When a silver atom occupying a gold lattice site (6-fold site) in orthorhombic Au7CuIn2Sb2 [Fmmm, orthorhombic] (1/14 substitution) is calculated with DFT-r2SCAN, the ΔE_sub is 0.61 eV.
When a (100) slab of tetragonal BaRhPdSb2 [P4/nmm, tetragonal] (4.7 Å slab) is calculated with PET-MAD-S 1.6 (machine-learned potential), the γ_surf is 0.64 J/m².
We ran PET-OMAD-S (machine-learned potential) on Ta substituting for Cd in CdIn2O4 [I41/amd] (1 in 4) and found that its ΔE_sub is -0.72 eV.
We ran DFT-PBEsol on the (100) surface of HfAuN [Pmmn] (9.2 Å film) and found that its γ_surf is 1.71 J/m².